Task: estimate the PET-MAD-S 1.6 (machine-learned potential) result for HfZr3Se8 (space group No. 115) (0.5 GPa).
Answer: V/N 24.2 Å3/atom

Q: What does GFN1-xTB (tight binding) give for Sn2Si6C7Ge (space group No. 156) ((0001) in-plane biaxial strain of +1.6%)?
A: The V/N is 13.2 Å3/atom.